Calculated properties

## GaNH2 [P3m1]
r2SCAN+rVV10 results
Bader volume averaged over Ga sites: 11.0 Å^3
Bader volume averaged over N sites: 14.6 Å^3
Bader volume averaged over H sites: 7.5 Å^3